{"compound": "Sr₃ZnNb₂O₉(112̄1) surface", "space_group": "P3̄m1, no. 164", "system": "terminated by O (out of NbO₂) over SrO, NbO (out of NbO₂) and SrO, from the bulk band edges", "method": "r2SCAN", "ionization potential (IP) [eV]": 5.39}
{"compound": "CuGaGeTe₄(101) surface", "space_group": "I4̄, no. 82", "system": "terminated by Te over Cu, from the bulk band edges", "method": "r²SCAN+rVV10", "ionization potential (IP) [eV]": 5.28}
{"compound": "BaAlSiH(112̄0) surface", "space_group": "P3m1, no. 156", "system": "terminated by BaAlSiH over BaAlSiH, from the bulk band edges", "method": "r2SCAN", "ionization potential (IP) [eV]": 3.86}
{"compound": "BaNi₄O₈(011̄2) surface", "space_group": "R3̄m, no. 166", "system": "terminated by 2 O over BaNi₂, from the bulk band edges", "method": "r2SCAN", "ionization potential (IP) [eV]": 4.31}
{"compound": "HfTi₂Pt₄Sb₄(110) surface", "space_group": "I4̄2m, no. 121", "system": "terminated by HfPt₂Sb₂ over Pt, from the bulk band edges", "method": "HSE06", "ionization potential (IP) [eV]": 5.04}
{"compound": "AgCoPtO₄(110) surface", "space_group": "Imma, no. 74", "system": "terminated by half a plane of Ag over O, from the bulk band edges", "method": "HSE06", "ionization potential (IP) [eV]": 6.03}
{"compound": "CoFeO(PO4)", "space_group": "Pnma", "system": "(100) surface, ending in O over Fe, from the bulk band edges", "method": "HSE06", "ionization potential (IP) [eV]": 8.78}
{"compound": "βII-Li₂FeSiO₄(120) surface", "system": "terminated by Li over FeO, half a plane of O and LiO, from the bulk band edges", "method": "r²SCAN+U", "ionization potential (IP) [eV]": 4.38}
{"compound": "ordered Mg₀.₂₅Zn₀.₇₅Se(110) surface", "space_group": "P4̄3m, no. 215", "system": "terminated by Zn₂Se₂ over MgZnSe₂, from the bulk band edges", "method": "HSE06", "ionization potential (IP) [eV]": 6.59}
{"compound": "SnSiS₃(110) surface", "space_group": "P2₁/c, no. 14", "system": "terminated by S (out of 3 S) over S, S (out of SnS), Si, Si, S, Sn (out of SnS), 2 S (out of 3 S) and Sn, from the bulk band edges", "method": "r²SCAN+rVV10", "ionization potential (IP) [eV]": 6.26}
{"compound": "AgCd₂AlS₄(110) surface", "space_group": "I4̄2m, no. 121", "system": "terminated by AgAlS₂ over S, from the bulk band edges", "method": "r2SCAN", "ionization potential (IP) [eV]": 6.21}
{"compound": "B1 YN(100) surface", "system": "terminated by YN over YN, from the bulk band edges", "method": "HSE06", "ionization potential (IP) [eV]": 3.74}